Computed values

Task: estimate the r²SCAN result for AgPtTeO6 [C2/c] (remark: without LO-TO splitting).
Answer: highest zone-center phonon frequency 658 cm-1

Q: What does r²SCAN give for SRO [I4/mcm, #140] (remark: has imaginary modes; without LO-TO splitting)?
A: The highest zone-center phonon frequency is 645 cm-1.

Task: estimate the r²SCAN result for HgCr2S4 [Fd-3m] (remark: without LO-TO splitting).
Answer: highest zone-center phonon frequency 382 cm-1

Q: What does r²SCAN give for NaInP$_2$O$_7$ [P2$_1$/c, #14] (remark: without LO-TO splitting)?
A: The highest zone-center phonon frequency is 1249 cm-1.

Q: What does r²SCAN give for Na2Cu2Si4O11·2H2O [P-1] (remark: has imaginary modes; without LO-TO splitting)?
A: The highest zone-center phonon frequency is 3818 cm-1.

Task: estimate the r²SCAN result for Ga$_8$O$_5$(BO$_4$)(BO$_3$)$_3$ [Cm, #8] (remark: without LO-TO splitting).
Answer: highest zone-center phonon frequency 1380 cm-1

Task: estimate the r²SCAN result for Y$_2$SiO$_4$(CO$_3$) [P$\bar{1}$, #2] (remark: without LO-TO splitting).
Answer: highest zone-center phonon frequency 1480 cm-1

Q: What does r²SCAN give for BaCu(SeO$_3$)$_2$ [P2$_1$/c, #14] (remark: without LO-TO splitting)?
A: The highest zone-center phonon frequency is 840 cm-1.